DFT results

crystal; space group; functional; result
Ta3ScMg2N6; C2/m; DFT (r2SCAN); resistivity times mean free path along worst axis 23.5 ×10⁻¹⁶ Ω m²
Rh2Y6O; P2_1/c; DFT (r2SCAN); "resistivity times mean free path along worst axis 46.5 ×10⁻¹⁶ Ω m²; spin polarisation of current -1 %"
Ti2Si2AsSe; P4mm; DFT (r2SCAN); resistivity times mean free path along worst axis 54.6 ×10⁻¹⁶ Ω m²
AuY6Te3Se2; C2/m; r²SCAN+rVV10; resistivity times mean free path along worst axis 42.3 ×10⁻¹⁶ Ω m²